{"compound": "Ca2O2Br2Cl", "space_group": "Cm", "method": "r²SCAN", "average volume per atom [Å3/atom]": 22.9}
{"compound": "solid hydrogen peroxide (HO)", "system": "under 4 GPa", "method": "rVV10", "remark": "without LO-TO splitting", "maximum zone-center phonon frequency (no LO-TO splitting) [cm^-1]": 3132}
{"compound": "Cd2AlBiO6", "space_group": "R3, no. 146", "system": "constrained to the Mg2AlBiO6 lattice", "method": "r²SCAN", "remark": "without LO-TO splitting", "maximum zone-center phonon frequency (no LO-TO splitting) [cm^-1]": 808}
{"compound": "PbGe13", "space_group": "I-4m2, no. 119", "method": "PET-OMat-S (machine-learned potential)", "remark": "without LO-TO splitting", "maximum zone-center phonon frequency (no LO-TO splitting) [cm^-1]": 271}